Calculated properties

Q: What does LC-ωPBE-D3(BJ)/SMD//B3LYP-D4 give for the aqueous cleavage of the Si-O bond of SiF3-OSi(OH)2F (a cluster model of SiO2) by F⁻ (3 further explicit waters, etchant at 1 mol/L, associative path) (remark: this method missed its lab check; no saddle was found, so a constrained structure stands in for it; in ωB97M-V/SMD it lies below a neighboring minimum, so is no barrier from that side)?
A: The G<sub>rel</sub> of the 1st TS (forming Si–F bond, 25 °C, zero at separated reactants) is 8.6 kJ/mol.

Q: What does ωB97M-V/C-PCM//B3LYP-D4 give for the Ge-H cleavage reaction between the HF<sub>2</sub>⁻ anion and SiGe in aqueous media (cluster model: GeH(SiH<sub>3</sub>)F-H) (3 further explicit waters, etchant at 1 mol/L, associative path) (remark: this method missed its lab check; no saddle was found, so a constrained structure stands in for it)?
A: The G<sub>rel</sub> of the 1st TS (forming Ge–F bond, 25 °C, zero at separated reactants) is 29.0 kJ/mol.

Task: estimate the r2SCAN-D4/SMD//B3LYP-D4 result for the oxidation of the Si-Si bond in the SiGe cluster model SiH<sub>2</sub>(OH)-Si(GeH<sub>3</sub>)<sub>3</sub> by aqueous H<sub>2</sub>O<sub>2</sub> (3 further explicit waters, etchant at 1 mol/L, multistep oxidation) (remark: this method missed its lab check; in ωB97M-V/SMD it lies below a neighboring minimum, so is no barrier from that side).
Answer: ΔG‡(TS1) relative to separated reactants (Si–O formation + 2 H transfers, 25 °C) 63.0 kJ/mol and free energy of the second transition state (2 hydrogen transfers) with respect to the isolated reactants at 25 °C 63.6 kJ/mol

Q: What does ωB97M-V/SMD//B3LYP-D4 give for hydrolytic cleavage of the silicon–carbon bond in Si(OH)<sub>2</sub>F-CH<sub>2</sub>SiH<sub>3</sub> (a molecular model for SiC or SiCO) by liquid water (3 further explicit waters, in pure water, associative path) (remark: this method missed its lab check; in ωB97M-V/SMD it lies below a neighboring minimum, so is no barrier from that side)?
A: The ΔG‡(TS1) relative to separated reactants (Si–O formation + 3 H transfers, 25 °C) is 81.0 kJ/mol.

Task: estimate the ωB97M-V/SMD//B3LYP-D4 result for the aqueous cleavage of the Si-Cl bond of Si(SiH3)3-Cl (a cluster model of silicon after a halogen's etch) by acid hydrolysis with H3O⁺ (3 further explicit waters, etchant at 1 mol/L, associative path) (remark: this method missed its lab check; in ωB97M-V/SMD it lies below a neighboring minimum, so is no barrier from that side; probably too high, as the hydronium must stay beside the bond).
Answer: G<sub>rel</sub> of the 1st TS (forming Si–O bond, 25 °C, zero at separated reactants) 57.7 kJ/mol

Q: What does ωB97M-V/C-PCM//B3LYP-D4 give for Si-O bond breaking by H2O, with assistance from H<sub>3</sub>PO<sub>4</sub>, in the water-solvated SiF<sub>3</sub>-OSi(OH)<sub>3</sub> cluster model of SiO<sub>2</sub> (3 further explicit waters, etchant at 1 mol/L, associative path) (remark: this method missed its lab check; no saddle was found, so a constrained structure stands in for it)?
A: The G<sub>rel</sub> of the 1st TS (forming Si–O bond, 25 °C, zero at separated reactants) is 23.9 kJ/mol.

Task: estimate the ωB97M-V/C-PCM//B3LYP-D4 result for Sn–O bond cleavage in Sn(OH)<sub>2</sub>F-OSn(OH)<sub>3</sub> (a cluster model of SnO<sub>2</sub>) by HF together with H<sub>3</sub>O⁺ in aqueous solution (3 further explicit waters, etchant at 1 mol/L, its parts already together, a path on which the metal first binds the new group) (remark: this method missed its lab check; the vibrations don't confirm a saddle; includes the metal's uptake of water; the metal may hold too few waters; forms with a further bridge, which can be much lower, were left out).
Answer: ΔG‡(TS1) relative to separated reactants (Sn–F formation + 2 H transfers, 25 °C) -94.5 kJ/mol

Task: estimate the ωB97M-V/C-PCM//B3LYP-D4 result for the aqueous cleavage of the Ge-S bond of Ge(OH)3-SGeH3 (a cluster model of sulfur-passivated germanium) by HF with H3O⁺ (3 further explicit waters, etchant at 1 mol/L, its parts already together, associative path) (remark: this method missed its lab check; in ωB97M-V/SMD it lies below a neighboring minimum, so is no barrier from that side).
Answer: Gibbs free energy difference ΔG at 25 °C of transition state 1 (Ge-F formation accompanied by H transfer) with respect to the sum of the isolated reactants 46.1 kJ/mol and Gibbs free energy of TS3 (Ge-S bond cleavage) relative to the separated reactants at 25 °C 40.6 kJ/mol